Calculated properties

| Formula | Space group | Case | Method | Remark | Result |
|---|---|---|---|---|---|
| antimony thiophosphate | P-1 | V_S center, 2i site at (0.2, 0.87, 0.75) | HSE06 hybrid DFT | further charges may be stable | ε(2+/0) − Ev 0.59 eV; Ec − ε(2+/0) 2.15 eV; ε(0/1−) − Ev 2.26 eV; Ec − ε(0/1−) 0.48 eV; ε(1−/2−) − Ev 2.63 eV; Ec − ε(1−/2−) 0.12 eV |
| Ca2Pt2Cd | Immm | (0 1 1)-oriented surface, terminated by half a plane of Cd, with Pt beneath | r2SCAN meta-GGA | - | specific surface energy 0.99 J/m2 |